Computed values

KLiSe (P4/nmm)
functional: HSE
calculated smallest direct band-gap energy E_g,dir: 3.55 eV

Th3SbN3F3 (R3m)
functional: r2SCAN+rVV10
theoretical density: 8.35 g/cm³
cohesive energy per atom: 6.70 eV/atom

VBr2 (P312)
functional: r2SCAN+U
mean atomic volume: 25.8 Å³ per atom

AuCu3-type USn3
functional: GGA-PBE
theoretical density: 9.88 g/cm³
energy relative to competing phases: -34 meV/atom
cohesive energy per atom: 4.10 eV/atom
N(E_F): 1.56 per eV per atom
experiment: density = 9.95 g/cm³ (L12)